Within r²SCAN0, CsScCdCl₆ (P312, no. 149) is found to have a computed band-gap energy of 6.3 eV.
BaCuBiS₃ (P2₁/m, no. 11) was studied in HSE06, where its computed smallest direct gap equals 1.914 eV.
In₂Ga₂P₃As (Pm, no. 6) was studied in HSE06, where its computed smallest direct gap equals 0.907 eV.
Within r²SCAN, Ni₅CuSb₂ (R-3m, no. 166) is found to have a formation energy per atom of -0.1 eV/atom.
Nb₃GaN (Cmcm, no. 63) ((001) plane strained biaxially by -1.6%) was studied in optPBE-vdW, where its D(E) averaged from about 0.2 eV below to about 0.2 eV above EF equals 0.506 states/eV per atom.
LaNiO₆I (P312, no. 149) was studied in r²SCAN, where its conduction-band effective mass equals 0.84 m₀.
Ni₅AuIn₉ (P31m, no. 157) was studied in HSE06, where its D(E) averaged from about 0.4 eV below to about 0.4 eV above EF equals 0.230 states/eV per atom.
ZnTe (P6₄22, no. 181) ((11-20) plane strained biaxially by -3.6%) was studied in Stillinger-Weber (force field) (remark: doubtful: it relaxed to a cell whose proportions differ from the given one's by over 8%), where its E(ε) − E(0) equals 21.00 meV atom⁻¹ and its mean in-plane stress (negative in compression) equals -3.837 GPa.
PdNiSn₄ (P4/mmm, no. 123) was studied in rSCAN, where its D(E) averaged from about 0.2 eV below to about 0.2 eV above EF equals 0.390 states/eV per atom.
Sc5HfLi4 (P4/mmm) was studied in HSE06, where its cell volume per atom equals 22 Å3/atom.
KCaNb₂O₆ (Cmmm, no. 65) (shear strain of +4.5% between the [010] and [001] directions) was studied in optB86b-vdW, where its D(E) averaged from about 0.2 eV below to about 0.2 eV above EF equals 0.181 states/eV per atom.
Within HSE06, PdGeS₂Se (C2/m, no. 12) ((010) plane strained biaxially by +0.75%) is found to have a computed smallest direct gap of 2.326 eV.
NiCu₉ (Cm, no. 8) ([001] axis strained uniaxially by -2%) was studied in PBEsol, where its cell volume per atom equals 11 Å3/atom.
RbGeCl₃ (R-3, no. 148) was studied in PBEsol+D3, where its conduction-band effective mass equals 1.28 m₀.
Within PBEsol, BaCaAsH (P6₃mc, no. 186) is found to have a conduction-band effective mass of 1.51 m₀.
Within WC, NiAlPb (F-43m, no. 216) is found to have a lowest optical-branch frequency at the BZ center (negative for an imaginary mode) of 177.6 cm-1.